First-principles data

Cs4ClF3 in Pm-3m | PET-OMAD-S (machine-learned potential) | B0: 22 GPa
TaWTi₂ in F4̄3m, No. 216 | PW91 (remark: doubtful: it includes the strain energy of another functional's geometry) | heat of formation: 0.01 eV per atom